First-principles data

Compound, Space group, experimental value, Method, Remark, Result
SnGe, P63mc, -, GFN1-xTB (tight binding), -, mean atomic volume 28.3 Å³ per atom
CoTi, Pm-3m, -, AM05, doubtful, mean atomic volume 12.6 Å³ per atom
HfPtS2Se2, P3m1, -, HSE06@PBE, -, calculated bandgap 0.98 eV
KTO (KTaO3), Pnma, "KTaO3 (cubic perovskite, Pm-3m): density 7.012 g/cm³", r2SCAN, -, calculated density 5.848 g/cm^3; mean nearest-neighbour distance 2.067 Å; cell length a 5.194 Å; b 12.39 Å; lattice parameter c 4.729 Å; mean bond length between the K site and its 4 nearest neighbours 2.543 Å